Computed values

## thermal ALD of NbSi2 on Si-terminated NbSi2(10-12) from NbH3Cp2, then Si2Cl6, then H2, doses: 10 Pa for 2 s then 100 Pa for 10 s then 100 Pa for 10 s, with 5 s purges
a mean-field microkinetic model on rev-vdW-DF2 (worse than guessing on published processes) results
remark: this model missed its lab check; the model has no sink for the precursor's carbon, so any that stays limits growth; saturation is unsure, as dense layers rebuild the surface; no growth of NbSi2, with solid C favoured; that may be false, as this functional puts deposition too far uphill
net growth per cycle (GPC) of Nb at 400 °C: 0.00 atoms/nm²
net growth per cycle (GPC) of Si at 400 °C: 0.00 atoms/nm²